Computed values

A V<sub>As</sub><sup>0</sup> center (3-fold site) in rhombohedral As<sub>3</sub>Se<sub>2</sub> [R-3m] (supercell size: 35 atoms) was studied in r2SCAN+D3(BJ)-ATM, where its electronic DOS in a window of about ±0.4 eV centered on the Fermi energy equals 0.354 states/eV per atom. A V<sub>Se</sub><sup>0</sup> center (site 4 of 5) in a sheet of TiSn<sub>4</sub>S<sub>5</sub>Se<sub>5</sub> (supercell size: 30 atoms) was studied in DFT (LDA), where its computed width of the largest electronic gap close to E<sub>F</sub> equals 0.297 eV and its computed energy gap between occupied and unoccupied states equals 0.297 eV. Te substituting for Ge in β-Ge3N4 [P63/m] (1 in 12) was studied in r2SCAN+SOC (remark: doubtful: it includes the strain energy of another functional's geometry), where its energy of substitution equals 5.20 eV. Within DFT (LDA), monoclinic Ga<sub>8</sub>Te<sub>5</sub>SeS<sub>2</sub> [Pm] (remark: doubtful: it includes the strain energy of another functional's geometry) is found to have a mixing energy relative to Ga<sub>8</sub>Te<sub>5</sub>Se<sub>3</sub> and Ga<sub>8</sub>Te<sub>5</sub>S<sub>3</sub> in the Pm structure of 1.234 meV/atom. A neutral Pd vacancy (site 2 of 3) in Pd5In6 [C2/m] (33-atom cell) was studied in r2SCAN+D3(BJ)-ATM, where its electronic DOS in a window of about ±0.4 eV centered on the Fermi energy equals 0.324 states/eV per atom. Within DFT (r2SCAN), a neutral Ni vacancy (site 2 of 2) in CaNi2RuO6 [R3] (40-atom cell, from the pure elements) is found to have a formation energy E<sub>f</sub> of 2.00 eV. Within DFT (PBEsol), Ba2CdZnO2S2 [P3m1] is found to have a mean atomic volume of 22.0 Å^3/atom. Within DFT (r2SCAN), a H<sub>i</sub><sup>0</sup> center in AlB2-type NbB<sub>2</sub> (supercell size: 24 atoms) is found to have a maximum host-atom displacement Δr<sub>max</sub> of 0.055 Å.